DFT results

r2SCAN+SOC gives neutral interstitial Zn in tetragonal Zn3GeSb4 (I-42m, no. 121) (32-atom cell, from the pure elements) (remark: doubtful: it includes the strain energy of another functional's geometry) a formation energy E_f of -0.2 eV. DFT (PBEsol) predicts that the (100) surface of Pt2PdNi6 (P42/mnm) (15.3 Å film) has a net magnetization of 0.6 μB per atom.